Calculated properties

Q: What does r²SCAN+SOC give for Cu6As2PS7 [Pm] (far pair)?
A: The near-Fermi-level density of states (DOS, window half-width ≈ 0.4 eV) is 0.302 states/eV per atom.

Q: What does MS1 give for CaGa₃Al [I4mm, no. 107]?
A: The near-Fermi-level density of states (DOS, window half-width ≈ 0.4 eV) is 0.218 states/eV per atom.